DFT results

antipolar orthorhombic (Pbca) Hf0.5Zr0.5O2 with Y on 12.5% of the cation sites and compensating vacancies on 3.12% of the O sites (clamped to the polar phase's (111) plane at -2% biaxial strain, in its own lowest orientation, one quasi-random Hf14Zr14Y4O62 cell) was studied in LDA (remark: not checked against measurements), where its shortest edge of the pseudocubic cell equals 5.015 Å, its middle edge of the pseudocubic cell equals 5.050 Å and its longest edge of the pseudocubic cell equals 5.129 Å.
Gd-doped polar orthorhombic HfO$_{2}$ (Pca2₁) with Gd on 12.5% of cation sites and charge-compensating vacancies on 3.12% of O sites (epitaxially strained to the (001) plane of the polar phase at +2% biaxial strain, in its own lowest-energy orientation, single Hf$_{28}$Gd$_{4}$O$_{62}$ SQS) was studied in PBEsol (remark: not checked against measurements), where its shortest edge of the pseudocubic cell equals 5.007 Å, its middle edge of the pseudocubic cell equals 5.165 Å and its longest edge of the pseudocubic cell equals 5.355 Å.
lanthanum-doped HfO$_{2}$, antipolar orthorhombic phase (Pbca), 6.25% of cation sites doped, 1.56% of oxygen sites vacant as compensation (epitaxially strained to the (001) plane of the polar phase at -2% biaxial strain, in its own lowest-energy orientation, single Hf$_{30}$La$_{2}$O$_{63}$ SQS) was studied in r2SCAN (remark: not checked against measurements), where its shortest edge of the pseudocubic cell equals 4.956 Å, its middle edge of the pseudocubic cell equals 5.175 Å and its longest edge of the pseudocubic cell equals 5.272 Å.
Ce-doped antipolar orthorhombic Pbca ZrO$_{2}$ with 6.25% of the cation sites occupied by Ce (epitaxially strained to the (001) plane of the polar phase at +3% biaxial strain, in its own lowest-energy orientation, single Zr$_{30}$Ce$_{2}$O$_{64}$ SQS) was studied in r2SCAN+rVV10 (remark: not checked against measurements), where its shortest edge of the pseudocubic cell equals 4.932 Å, its middle edge of the pseudocubic cell equals 5.240 Å and its longest edge of the pseudocubic cell equals 5.447 Å.
tetragonal (P42/nmc) Hf0.25Zr0.75O2 with Y on 6.25% of the cation sites and compensating vacancies on 1.56% of the O sites (stress-free, one quasi-random Zr23Hf7Y2O63 cell) was studied in HSE06 (remark: not checked against measurements), where its shortest edge of the pseudocubic cell equals 5.087 Å, its middle edge of the pseudocubic cell equals 5.093 Å and its longest edge of the pseudocubic cell equals 5.178 Å.
erbium-doped ZrO$_{2}$, antipolar orthorhombic phase (Pbca), 6.25% of cation sites doped, 1.56% of oxygen sites vacant as compensation (epitaxially strained to the (111) plane of the polar phase at 0% biaxial strain, in its own lowest-energy orientation, single Zr$_{30}$Er$_{2}$O$_{63}$ SQS) was studied in r2SCAN (remark: not checked against measurements), where its shortest edge of the pseudocubic cell equals 5.066 Å, its middle edge of the pseudocubic cell equals 5.129 Å and its longest edge of the pseudocubic cell equals 5.281 Å.
Within LDA, polar orthorhombic (Pca21) HfO2 with Gd on 6.25% of the cation sites and compensating vacancies on 1.56% of the O sites (clamped to the polar phase's (001) plane at +2% biaxial strain, in its own lowest orientation, one quasi-random Hf30Gd2O63 cell) (remark: not checked against measurements) is found to have a shortest edge of the pseudocubic cell of 4.933 Å, a middle edge of the pseudocubic cell of 5.095 Å and a longest edge of the pseudocubic cell of 5.303 Å.
antipolar orthorhombic (Pbca) HfO2 with N on 1.56% of the anion sites and H on 1.56% of the anion sites (Hf$_{32}$O$_{62}$NH supercell, zero stress) was studied in LDA (remark: not checked against measurements), where its shortest edge of the pseudocubic cell equals 4.949 Å, its middle edge of the pseudocubic cell equals 5.009 Å and its longest edge of the pseudocubic cell equals 5.174 Å.
Within LDA, polar orthorhombic (Pca21) Hf0.5Zr0.5O2 (clamped to the polar phase's (101) plane at -3% biaxial strain, in its own lowest orientation, one quasi-random Hf16Zr16O64 cell) (remark: not checked against measurements) is found to have a shortest edge of the pseudocubic cell of 4.847 Å, a middle edge of the pseudocubic cell of 5.002 Å and a longest edge of the pseudocubic cell of 5.201 Å.
terbium-doped HfO$_{2}$, antipolar orthorhombic phase (Pbca), 6.25% of cation sites doped, 1.56% of oxygen sites vacant as compensation (fully relaxed, single Hf$_{30}$Tb$_{2}$O$_{63}$ SQS) was studied in r2SCAN (remark: not checked against measurements), where its shortest edge of the pseudocubic cell equals 5.042 Å, its middle edge of the pseudocubic cell equals 5.088 Å and its longest edge of the pseudocubic cell equals 5.248 Å.
thulium-doped HfO$_{2}$, antipolar orthorhombic phase (Pbca), 12.5% of cation sites doped, 3.12% of oxygen sites vacant as compensation (fully relaxed, single Hf$_{28}$Tm$_{4}$O$_{62}$ SQS) was studied in PBEsol (remark: not checked against measurements), where its shortest edge of the pseudocubic cell equals 5.033 Å, its middle edge of the pseudocubic cell equals 5.100 Å and its longest edge of the pseudocubic cell equals 5.234 Å.
Within r2SCAN+rVV10, scandium-doped Hf$_{0.75}$Zr$_{0.25}$O$_{2}$, antipolar orthorhombic phase (Pbca), 6.25% of cation sites doped, 1.56% of oxygen sites vacant as compensation (fully relaxed, single Hf$_{23}$Zr$_{7}$Sc$_{2}$O$_{63}$ SQS) (remark: not checked against measurements) is found to have a shortest edge of the pseudocubic cell of 5.002 Å, a middle edge of the pseudocubic cell of 5.068 Å and a longest edge of the pseudocubic cell of 5.222 Å.
monoclinic (P21/c) ZrO2 with Ba on 3.12% of the cation sites and Mo on 3.12% of the cation sites (stress-free, one quasi-random Zr30BaMoO64 cell) was studied in r2SCAN (remark: not checked against measurements), where its shortest edge of the pseudocubic cell equals 5.173 Å, its middle edge of the pseudocubic cell equals 5.250 Å and its longest edge of the pseudocubic cell equals 5.322 Å.
Within LDA, antipolar orthorhombic (Pbca) ZrO2 with N on 3.12% of the anion sites and compensating vacancies on 1.56% of the O sites (clamped to the polar phase's (111) plane at -2% biaxial strain, in its own lowest orientation, Zr32O61N2 cell) (remark: not checked against measurements) is found to have a shortest edge of the pseudocubic cell of 4.969 Å, a middle edge of the pseudocubic cell of 5.016 Å and a longest edge of the pseudocubic cell of 5.167 Å.
monoclinic (P21/c) Hf0.5Zr0.5O2 with Ba on 6.25% of the cation sites and compensating vacancies on 3.12% of the O sites (clamped to the polar phase's (001) plane at 0% biaxial strain, in its own lowest orientation, one quasi-random Hf15Zr15Ba2O62 cell) was studied in PBEsol (remark: not checked against measurements), where its shortest edge of the pseudocubic cell equals 5.033 Å, its middle edge of the pseudocubic cell equals 5.286 Å and its longest edge of the pseudocubic cell equals 5.291 Å.
tetragonal (P42/nmc) HfO$_{2}$ co-doped with 9.38 at.% Al and 9.38 at.% V (cation basis) (fully relaxed, single Hf$_{26}$Al$_{3}$V$_{3}$O$_{64}$ SQS) was studied in HSE06 (remark: not checked against measurements; the tetragonal cell is distorted, and is tetragonal only on average), where its shortest edge of the pseudocubic cell equals 5.008 Å, its middle edge of the pseudocubic cell equals 5.042 Å and its longest edge of the pseudocubic cell equals 5.279 Å.
Within PBEsol, Hf$_{0.5}$Zr$_{0.5}$O$_{2}$ in the antipolar Pbca structure, dual-substituted on the cation sublattice with 9.38% Y and 9.38% V (fully relaxed, single Hf$_{13}$Zr$_{13}$Y$_{3}$V$_{3}$O$_{64}$ SQS) (remark: not checked against measurements) is found to have a shortest edge of the pseudocubic cell of 4.997 Å, a middle edge of the pseudocubic cell of 5.061 Å and a longest edge of the pseudocubic cell of 5.224 Å.
HfO$_{2}$ in the antipolar Pbca structure, dual-substituted on the cation sublattice with 3.12% La and 3.12% V (fully relaxed, single Hf$_{30}$LaVO$_{64}$ SQS) was studied in PBEsol (remark: not checked against measurements), where its shortest edge of the pseudocubic cell equals 5.002 Å, its middle edge of the pseudocubic cell equals 5.058 Å and its longest edge of the pseudocubic cell equals 5.223 Å.
Er-doped polar orthorhombic HfO$_{2}$ (Pca2₁) with Er on 6.25% of cation sites and charge-compensating vacancies on 1.56% of O sites (epitaxially strained to the (001) plane of the polar phase at +2% biaxial strain, in its own lowest-energy orientation, single Hf$_{30}$Er$_{2}$O$_{63}$ SQS) was studied in r2SCAN (remark: not checked against measurements), where its shortest edge of the pseudocubic cell equals 4.993 Å, its middle edge of the pseudocubic cell equals 5.145 Å and its longest edge of the pseudocubic cell equals 5.365 Å.
Within r2SCAN, indium-doped ZrO$_{2}$, antipolar orthorhombic phase (Pbca), 6.25% of cation sites doped, 1.56% of oxygen sites vacant as compensation (epitaxially strained to the (111) plane of the polar phase at +2% biaxial strain, in its own lowest-energy orientation, single Zr$_{30}$In$_{2}$O$_{63}$ SQS) (remark: not checked against measurements) is found to have a shortest edge of the pseudocubic cell of 5.103 Å, a middle edge of the pseudocubic cell of 5.163 Å and a longest edge of the pseudocubic cell of 5.309 Å.
tetragonal (P42/nmc) Hf0.75Zr0.25O2 with Si on 3.12% of the cation sites (stress-free, one quasi-random Hf23Zr8SiO64 cell) was studied in r2SCAN (remark: not checked against measurements; the tetragonal cell is distorted, and is tetragonal only on average), where its shortest edge of the pseudocubic cell equals 5.062 Å, its middle edge of the pseudocubic cell equals 5.083 Å and its longest edge of the pseudocubic cell equals 5.224 Å.
(Sr,Ta)-codoped HfO$_{2}$ in the non-polar Pbcn phase, with Sr on 3.12% and Ta on 6.25% of cation sites (fully relaxed, single Hf$_{29}$Ta$_{2}$SrO$_{64}$ SQS) was studied in r2SCAN+rVV10 (remark: not checked against measurements), where its shortest edge of the pseudocubic cell equals 4.915 Å, its middle edge of the pseudocubic cell equals 5.205 Å and its longest edge of the pseudocubic cell equals 5.711 Å.
HfO$_{2}$ in its antipolar Pbca polymorph with 12.5% of the cation sites occupied by Y, 3.12% O vacancies for compensation and a layered dopant arrangement filling adjacent cation planes in turn normal to the polar phase's b direction (Hf$_{28}$Y$_{4}$O$_{62}$ supercell, zero stress) was studied in r2SCAN, where its shortest edge of the pseudocubic cell equals 5.075 Å, its middle edge of the pseudocubic cell equals 5.119 Å and its longest edge of the pseudocubic cell equals 5.234 Å.
monoclinic (P21/c) HfO2 with N on 3.12% of the anion sites and compensating vacancies on 1.56% of the O sites (clamped to the polar phase's (001) plane at -2% biaxial strain, in its own lowest orientation, Hf32O61N2 cell) was studied in PBEsol (remark: not checked against measurements), where its shortest edge of the pseudocubic cell equals 4.919 Å, its middle edge of the pseudocubic cell equals 5.120 Å and its longest edge of the pseudocubic cell equals 5.355 Å.
antipolar HfO$_{2}$ (Pbca) with La at 12.5% of cation sites and 3.12% of O sites left vacant for charge compensation, dopants filling neighbouring cation planes sequentially, planes normal to c of the polar phase (Hf$_{28}$La$_{4}$O$_{62}$ supercell, zero stress) was studied in r2SCAN (remark: not checked against measurements), where its shortest edge of the pseudocubic cell equals 5.095 Å, its middle edge of the pseudocubic cell equals 5.163 Å and its longest edge of the pseudocubic cell equals 5.257 Å.
Within LDA, strontium-doped Hf$_{0.5}$Zr$_{0.5}$O$_{2}$, antipolar orthorhombic phase (Pbca), 3.12% of cation sites doped, 1.56% of oxygen sites vacant as compensation (epitaxially strained to the (001) plane of the polar phase at +1% biaxial strain, in its own lowest-energy orientation, single Zr$_{16}$Hf$_{15}$SrO$_{63}$ SQS) (remark: not checked against measurements) is found to have a shortest edge of the pseudocubic cell of 4.945 Å, a middle edge of the pseudocubic cell of 5.053 Å and a longest edge of the pseudocubic cell of 5.259 Å.
Within r2SCAN+rVV10, La,Gd-codoped m-Hf$_{0.5}$Zr$_{0.5}$O$_{2}$ (P21/c), 6.25% La and 6.25% Gd per cation site, compensating V_O on 3.12% of O sites (fully relaxed, single Hf$_{14}$Zr$_{14}$La$_{2}$Gd$_{2}$O$_{62}$ SQS) (remark: not checked against measurements) is found to have a shortest edge of the pseudocubic cell of 5.153 Å, a middle edge of the pseudocubic cell of 5.251 Å and a longest edge of the pseudocubic cell of 5.307 Å.
Within LDA, barium-doped HfO$_{2}$, antipolar orthorhombic phase (Pbca), 6.25% of cation sites doped, 3.12% of oxygen sites vacant as compensation (epitaxially strained to the (001) plane of the polar phase at 0% biaxial strain, in its own lowest-energy orientation, single Hf$_{30}$Ba$_{2}$O$_{62}$ SQS) (remark: not checked against measurements) is found to have a shortest edge of the pseudocubic cell of 4.973 Å, a middle edge of the pseudocubic cell of 5.050 Å and a longest edge of the pseudocubic cell of 5.226 Å.
Within r2SCAN, the tetragonal P42/nmc phase of HfO$_{2}$ with Mg on 3.12% of the cation sublattice, 1.56% of O sites vacant for charge compensation and a further 3.12% vacant without compensation (fully relaxed, single Hf$_{31}$MgO$_{61}$ SQS) (remark: not checked against measurements; the tetragonal cell is distorted, and is tetragonal only on average; the atoms moved further after the cell was relaxed, which leaves some stress) is found to have a shortest edge of the pseudocubic cell of 5.057 Å, a middle edge of the pseudocubic cell of 5.064 Å and a longest edge of the pseudocubic cell of 5.170 Å.
non-polar orthorhombic (Pbcn) Hf0.5Zr0.5O2 with Sc on 9.38% of the cation sites and V on 9.38% of the cation sites (stress-free, one quasi-random Hf13Zr13Sc3V3O64 cell) was studied in r2SCAN+rVV10 (remark: not checked against measurements), where its shortest edge of the pseudocubic cell equals 4.905 Å, its middle edge of the pseudocubic cell equals 5.155 Å and its longest edge of the pseudocubic cell equals 5.657 Å.
polar o-HfO$_{2}$ with 6.25% of the cations replaced by Sn (epitaxially strained to the (001) plane of the polar phase at -2% biaxial strain, in its own lowest-energy orientation, single Hf$_{30}$Sn$_{2}$O$_{64}$ SQS) was studied in LDA (remark: not checked against measurements), where its shortest edge of the pseudocubic cell equals 4.878 Å, its middle edge of the pseudocubic cell equals 5.082 Å and its longest edge of the pseudocubic cell equals 5.204 Å.
nitrogen- and hydrogen-codoped monoclinic HfO$_{2}$, space group P21/c, with N on 3.12% and H on 3.12% of anion sites (Hf$_{32}$O$_{60}$N$_{2}$H$_{2}$ supercell, zero stress) was studied in r2SCAN+rVV10 (remark: not checked against measurements), where its shortest edge of the pseudocubic cell equals 5.104 Å, its middle edge of the pseudocubic cell equals 5.170 Å and its longest edge of the pseudocubic cell equals 5.278 Å.